First-principles data

Within B3LYP-D4/C-PCM with no outer waters, [CrO2F3]⁻ dissolved in water (TBPY-5 geometry, singlet spin state) is found to have a zero-point energy of 34.2 kJ/mol and a coordination number of Cr of 5.